Calculated properties

When xenotime-type holmium arsenate (T = 300 K) is calculated with DFT (r2SCAN), the κ$_L$ along a in a single 100 nm grain is 6.3 W/(m·K), the b-axis lattice thermal conductivity of a single 100 nm grain is 6.3 W/(m·K) and the lattice thermal conductivity along the c axis within a single 100 nm grain is 7.7 W/(m·K).